reaction Ir(Me-amd)(CO)2* → Ir(Me-amd)(CO)* + CO* on Ir(111) precovered with 11.2 Al per nm², 1.61 nm² cell, Me-amd: N,N'-dimethylacetamidinate; r²SCAN+rVV10//rev-vdW-DF2 (remark: the same calculation in rev-vdW-DF2 missed its lab check on clean surfaces' barriers; the barrier may be far too high, as the path may not begin at the reactant's lowest pose; the surface itself rearranges; the search may have missed a lower arrangement of the layer); energy of the transition state relative to the gas-phase reactant -2.75 eV
formation of Ru(CO)₃* and CH₂CHCHCH₂* from Ru(CH₂CHCHCH₂)(CO)₃* on the (0001) facet of Ru already carrying 1.9 CH₂CHCHCH₂* per nm², slab area 1.59 × 10⁻¹⁴ cm² per cell; optB88-vdW//rev-vdW-DF2 (remark: the same calculation in rev-vdW-DF2 missed its lab check on clean surfaces' barriers); energy of the transition state relative to the gas-phase reactant -2.92 eV; energy of the transition state less that on the clean surface, both relative to the gas 0.81 eV
Al(CH₃)₃(ads) → Al(CH₃)₂(ads) + CH₃(ads) on O-covered Mo(110), initial O coverage 6.2 atoms nm⁻², slab area 1.12 × 10⁻¹⁴ cm² per cell; r²SCAN+rVV10//rev-vdW-DF2 (remark: the same calculation in rev-vdW-DF2 missed its lab check on clean surfaces' barriers); energy of the transition state relative to the gas-phase reactant -1.55 eV
dissociation of adsorbed Rh(CH₂CHCH₂)₃ into adsorbed Rh(CH₂CHCH₂)₂(CH₂CHCH) and H on NH-precovered Rh(211) (7.9 NH per nm²), slab area 1.78 × 10⁻¹⁴ cm² per cell; r²SCAN+rVV10//rev-vdW-DF2 (remark: the same calculation in rev-vdW-DF2 missed its lab check on clean surfaces' barriers; the layer rearranges into a higher form than its reference, and a lower one may exist; the barrier may be too low, as DFT didn't follow the whole path; the slab's lower magnetic state isn't used); energy of the transition state relative to the gas-phase reactant -1.18 eV